Calculated properties

K2AlTaS5 (P-1) by HSE06 -> calculated energy band gap 1.56 eV